Calculated properties

Q: What does PBE+D3(BJ) give for trigonal Bi3Te2O (P-3m1)?
A: The D(E) averaged from about 0.4 eV below to about 0.4 eV above E_F is 0.337 states/eV per atom, the G_VRH is 15.23 GPa, the modulus of elasticity (Hill average) is 41.64 GPa, the elastic constant C11 is 78.51 GPa, the elastic constant C12 is 57.38 GPa and the elastic constant C13 is 30.50 GPa.

Task: estimate the LDA result for monoclinic GeSi2 (C2/m) (-3% strain applied along the [100] axis).
Answer: average volume per atom 19.9 Å^3/atom

Task: estimate the PBE+D3(BJ) result for WMoS2Se2 (Cm) (-0.5% biaxial strain in the (100) plane).
Answer: first-shell Mo bond distance (max.) 2.525 Å and strain perpendicular to the (100) plane 0.189 %

Q: What does PBEsol give for a two-dimensional (2D) nanosheet of ordered Cd0.5Zn0.5I2?
A: The mean 2D Young's modulus is 27.98 N/m.

Task: estimate the PBE result for orthorhombic ScSbO4 (Cmmm) (+5.4% [001]/[010] shear strain).
Answer: strain energy E_s 8.085 meV per atom and τ 3.900 GPa

Task: estimate the MACE-MPA-0 (machine-learned potential) result for InAlN2 (P3m1) (-1.5% uniaxial strain along [0001]).
Answer: strain energy E_s 2.302 meV per atom and uniaxial stress (tension positive) -3.649 GPa

Task: estimate the LDA result for orthorhombic Cu2PtCo (Pmmm).
Answer: net magnetization 0.49 μ_B/atom

Task: estimate the PBE+U result for TmMn4Cu3O12 (Im-3).
Answer: ΔE_f -1.84 eV/atom